Computed values

We ran SCAN on ZrHfLi4O6 (C2) (remark: doubtful: it includes the strain energy of another functional's geometry) and found that its mixing energy relative to Li2ZrO3 and Li2HfO3 in the C2/c structure is 0.030 meV per atom.